DFT results

Compound	Symmetry	System	Theory	Result
Mg2SSe	P3m1	at 6 GPa	PBE	lattice parameter a 4.029 Å; c-axis lattice parameter 6.419 Å; density ρ 2.937 g/cm^3; average nearest-neighbor distance ⟨dNN⟩ 2.420 Å; minimum first-shell distance around Se 2.482 Å; distance from Se to its farthest first-shell neighbor 2.519 Å
PtS6TiZr	-	sheet, under an in-plane biaxial strain of +1.5%	RPBE	IP 6.2 eV